First-principles data

tetragonal Zr₂AuAg [I4/mmm, tetragonal], Cd_{Au}, 1 out of 8 by r²SCAN => lattice constant a 4.282 Å, lattice constant c 8.535 Å, mean distance from the doped site to its 12 nearest neighbours 3.052 Å, change in volume per atom 0.596 %
Li2BaCaP2 [P-3m1], Rb substituting for Ba, 1 in 4 by GGA-PBEsol => substitution energy 2.19 eV
cubic ScPtAgIn [F4̄3m, cubic] by LDA => density of states within about 0.2 eV of the Fermi level 0.535 states/eV per atom, mean Fermi velocity 5.639 10⁵ m/s
CdZn2Se3 [I-4m2], Ag substituting for Cd, 1 in 5 by GGA-PBEsol (remark: doubtful: the moment doesn't fit the electron count, so bands are partly filled on this k-mesh) => theoretical widest gap near the Fermi level 0.748 eV, theoretical gap between filled and empty levels 0.000 eV
triclinic Ga₃PAsSb [P1, triclinic], neutral V_{P} (site 1 of 2), 24 atoms per supercell, pure elements as reference by SOGGA => formation energy 2.78 eV
RbKLi2Se2 [P4mm] by r²SCAN => lattice constant a 4.553 Å, lattice constant c 7.403 Å
trigonal In₂PSb [P3m1, trigonal], Te_{P}, 1 out of 9 by r²SCAN => lattice constant a 4.453 Å, lattice constant c 7.251 Å, mean distance from the doped site to its 4 nearest neighbours 2.953 Å, change in volume per atom 2.702 %
orthorhombic Ti₃MoCo₂Si₃ [Amm2, orthorhombic] by r²SCAN => lattice constant a 3.445 Å, lattice constant b 10.77 Å, lattice constant c 6.540 Å, density 6.045 g/cm³, mean distance to the nearest neighbour 2.410 Å, mean distance from Si to its 9 nearest neighbours 2.507 Å